Ga$_{4}$Pt$_{2}$Sr (Pnma)
functional: r2SCAN
electronic DOS at the Fermi energy: 0.37 per eV per atom